Computed values

## monoclinic Hf5S5Se3Te2 (Cm), isolated sheet, layer number N = 1
r²SCAN+D3(BJ) results
ionization potential (IP): 5.2 eV